Calculated properties

| Formula | Space group | Functional | Energy of mixing from Sc2Ga2SiO8 and Sc2Al2SiO8 in the C2/m structure [meV/atom] |
|---|---|---|---|
| monoclinic GaAlSc<sub>2</sub>SiO<sub>8</sub> | Cm | PBEsol | 2.617 |